We ran LDA on r²SCAN+rVV10 geometries on a free-standing (-111) film of 6 cation layers cut from monoclinic (P21/c) Hf0.5Zr0.5O2 (Hf and Zr in alternate planes, bare, doped with 2 Sc for Hf and 1 O vacancy per 44 Å² cell, dopants in the middle layers) (remark: not checked against measurements) and found that its energy of solution of Sc from cubic bixbyite Sc2O3, releasing monoclinic HfO2 is 0.790 eV per Sc and its absolute value of the change in the vacuum potential jump on dopant incorporation is 0.15 eV. We ran LDA on r²SCAN+rVV10 geometries on a (0001)-cut slab of B4 (wurtzite, P63mc) GaN with 7 cationic layers and vacuum on both sides (2×2 cell, 3 OH⁻ on the positive face and 3 H⁺ on the negative face, 1 Sc substituting Ga per 35 Å² cell, dopants in the middle layers) (remark: not checked against measurements) and found that its solution energy (taking up rock-salt ScN and giving off wurtzite GaN) is 1.214 eV per Sc. We ran PBEsol on r²SCAN+rVV10 geometries on a freestanding rutile-type GeO2 (P42/mnm) nanosheet with (110) faces and a thickness of 6 cation layers (2×1 cell, bare, 2 Sc_Ge + 1 V_O per 36 Å² cell, dopants in the second cation layer) (remark: not checked against measurements) and found that its solution energy (taking up bixbyite Sc2O3 and giving off rutile GeO2) is 1.225 eV per Sc and its change in E_vac(dopant side) − E_vac(far side) due to doping is -1.98 eV.